[r2SCAN+rVV10] C₁₆H₁₅ClN₂O₂S (P-1, no. 2): C 2p orbital occupancy per atom = 2.7, carbon 2p band centre (filled states only, valence band top at zero) = -4.60 eV, H 1s orbital occupancy per atom = 0.6, hydrogen 1s band centre (filled states only, valence band top at zero) = -5.50 eV, O 2p orbital occupancy per atom = 4.8, oxygen 2p band centre (filled states only, valence band top at zero) = -3.78 eV
[r2SCAN meta-GGA] strontium lanthanum tantalum nitride SrLa₂Ta₂N₆ (I4/mmm, no. 139): E_hull = 0.0 meV atom⁻¹, E_coh = 6.46 eV per atom, crystallographic density Dx = 7.95 g/cm³, formation energy with SOC = -1.525 eV per atom
[r2SCAN meta-GGA] Mo2Rh3Zn (P4/mmm): EFG Vzz (Mo) = 1.71 ×10²¹ V/m², electric field gradient asymmetry η at the molybdenum nucleus = 0.00, absolute value of eQV_zz/h at the molybdenum nucleus = 0.908 MHz, max. NQR freq. (Mo) = 0.272 MHz, EFG Vzz (Zn) = 0.01 ×10²¹ V/m²
[r2SCAN meta-GGA] intermetallic Na₂PdIn₈ (P4/mmm, no. 123): CIELAB lightness L* = 93, redness (a*) = 0.00, CIELAB b* = -1, C* value in CIELAB color space = 1
[r2SCAN+rVV10] cobalt gallium selenide CoGa₂Se₄ (P-3m1, no. 164): density of states at the Fermi energy = 0.17 per eV per atom
[r2SCAN+rVV10] Sr3ZnBi (C2/m): G = 11.7 GPa, Young's modulus of elasticity = 30.3 GPa, ν = 0.29, crystallographic density Dx = 4.74 g/cm³, incompressibility K = 23.9 GPa, Ranganathan–Ostoja-Starzewski anisotropy index = 0.97
[r2SCAN+rVV10] sodium scandium thorium telluride Na₂Sc₂ThTe₆ (C2/m, no. 12): electron effective mass at 8° from the a axis = 0.50 m_0, electron effective mass along b = 0.70 m_0, electron effective mass at 8° from the normal to the ab plane = 1.0 m_0
[r2SCAN meta-GGA] Pd3Te2Se2 (C2/m): width of the energy range where the principal components of Re ε differ in sign = 0.00 eV, avg. Im ε_inter for λ from 800 to 2500 nm = 56